DFT results

According to HISS, interstitial O in amorphous InGaZnO4 of low density (5.53 g/cm³) (at a site where it rests at charge 0 as a peroxide ion, with O bonded to Ga at 1.87 Å, Zn at 1.95 Å, and O bonded to Zn at 1.96 Å, Zn at 2.19 Å) (remark: a learned potential made the glass; not checked against measurements, and a related check on crystals missed; one site in one model; includes a lasting rearrangement of the glass) has a (0/2−) thermodynamic transition level below the conduction band edge of 1.43 eV and a (0/2−) thermodynamic transition level above the valence band edge of 2.13 eV.